## RhBa3N3 in P6_3/m
r²SCAN+rVV10 results
spin polarisation of the current, negative for the minority spin: -44 %
root-mean-square Fermi velocity: 2.56 10⁵ m/s
lowest plasma frequency of any direction: 0.62 eV
resistivity times mean free path: 43.0 10⁻¹⁶ Ω m²
resistivity times mean free path, along the best axis: 16.2 10⁻¹⁶ Ω m²
resistivity times mean free path, along the worst axis: 255.4 10⁻¹⁶ Ω m²

## Nb5S in Amm2
PBE, from the Fermi surface results
mean plasma frequency: 4.08 eV

## Pt3Ni3TiZr in P6_3/mmc
DFT (r2SCAN) results
volume: 14.1 Å³/atom

## Al2Be3Na2F14 in P1
r²SCAN, of the electrons alone, at long wavelengths results
birefringence: 0.005
refractive index: 1.316

## Si(OH)F3 in C2221
hybrid DFT (HSE06) results
calculated least direct gap: 8.90 eV

## AgTeSe in P-3m1, wavelength: 633, thickness: 10
PBEsol, for the best-conducting or the mean polarisation results
energy of the lowest plasmon for the best-conducting or the mean polarisation: 16.60 eV

## Ca2Pd8B2H in Cmmm
r²SCAN+rVV10 results
volume: 14.9 Å³/atom

## YTeCl in Pmmn, temperature: 600, bands: hse06, doping: 20
r²SCAN's bands fitted to HSE06's (with spin-orbit coupling) results
band gap of the bands used, in HSE06 with spin-orbit coupling, negative for an overlap: 1.78 eV

## CaAl2Si2-type BaCd2As2 in P-3m1
DFT (r2SCAN) results
remark: without LO-TO splitting
top optical phonon: 163 cm-1

## IrLu2SiTe in P6_3/mmc
DFT (r2SCAN) results
energy of formation: -1.24 eV/atom

## Rb2Pd in Fm-3m
r²SCAN+rVV10 results
density: 3.61 g/cm³
cohesive energy: 1.88 eV/atom

## Na2ZnGeS4 in C2/c
DFT (r2SCAN) results
density: 2.98 g/cm³
energy above competing phases: 29 meV/atom
cohesive energy: 3.38 eV/atom

## lithium zinc arsenide (LiZnAs) in P6_3mc
DFT (r2SCAN) results
density: 4.91 g/cm³
energy above competing phases: 34 meV/atom
cohesive energy: 2.57 eV/atom
lab value: LiZnAs (zincblende, F-43m): density = 4.58 g/cm³

## Sb3AsO6 in P1
rev-vdW-DF2 results
density: 5.16 g/cm³
energy above competing phases: 21 meV/atom

## CrB-type AlHf
DFT (r2SCAN) results
resistivity at 300 K of a square wire 8 nm wide in r2SCAN: 19.6 μΩ cm

## WSr3O4F4 in I-42m
DFT (r2SCAN) results
volume: 15.9 Å³/atom

## HgSeO2F in P-1
hybrid DFT (HSE06) results
calculated least direct gap: 4.43 eV

## LiGe2N3 in Cmc2_1
r²SCAN+rVV10 results
net moment: 0.00 μB/atom

## HfAuRb3F6 in P4/mbm
DFT (r2SCAN) results
volume: 22.2 Å³/atom

## InCsO2 in Pna2_1
DD-r²SCANH with spin-orbit coupling results
calculated band gap: 4.76 eV

## pyrochlore lutetium digermanate
DFT (r2SCAN) results
net moment: 0.00 μB/atom

## CuScSiP in P4/nmm
a learned potential, on a structure that the potential relaxed and DFT didn't results
volume by a learned potential, on a structure that it relaxed and DFT didn't: 15.14 Å³ per atom
formation energy by a learned potential, on a structure that it relaxed and DFT didn't: -0.663 eV per atom
energy above rivals by a learned potential, on a structure that it relaxed and DFT didn't: 176 meV per atom

## RbHg(NO2)3 in R3
r²SCAN, static, by perturbation theory results
powder's static d: 2.91 pm/V
static d for like polarisations in the best direction: 4.28 pm/V

## Re2BeAl in P4mm
DFT (PBEsol) results
logarithmic mean energy of the phonons that couple: 19.8 meV
London penetration depth without defects: 58 nm
coherence length without defects: 3466 nm
product of λ and the phonons' mean square energy: 250 meV²

## Ba2NaO in R-3m
r²SCAN+rVV10 results
largest atomic moment: 0.10 μB
magnetisation: 0.05 T
lead of parallel spins over the best other order: 25 meV per magnetic atom

## NaOH·H2O in Cc
DFT (r2SCAN) results
static permittivity: 5.4

## molybdenum sulfoselenide (MoSeS) in P6_3mc
a calculation of effective masses (r²SCAN on HSE06+D3's structure, without spin-orbit coupling) results
hole mass in the lightest direction: 0.62 mₑ
hole mass in the heaviest direction: 1.18 mₑ
holes' distance to the next band at their edge: 0.82 eV
electrons' least distance to the next band, among the states near their edge: 0.71 eV
holes' least distance to the next band, among the states near their edge: 0.34 eV

## TiHf in P-6m2
a learned potential, harmonic, on a structure that the potential relaxed and DFT didn't results
lowest optical phonon at Γ (negative if imaginary) by a learned potential: 123 cm⁻¹
highest phonon at Γ without the LO shift by a learned potential: 154 cm⁻¹
lowest phonon among the waves that double the cell (negative if imaginary) by a learned potential: 57 cm⁻¹
most imaginary phonon (negative, or 0 if there is none) by a learned potential: -41 cm⁻¹
top of the phonon spectrum by a learned potential: 256 cm⁻¹

## ScCaO2 in R-3m
DFT (r2SCAN) results
calculated band gap: 0.00 eV

## SnCdK2 in Cmcm, temperature: 300
scattering in proportion to the density of states in r²SCAN results
Seebeck coefficient without doping at 300 K, with scattering in proportion to the density of states: -173 μV/K

## Nb2OS5 in P-1
r²SCAN+rVV10 results
net moment: 0.00 μB/atom

## Be2ThH3 in P-3m1
DFT (r2SCAN) results
calculated band gap: 0.00 eV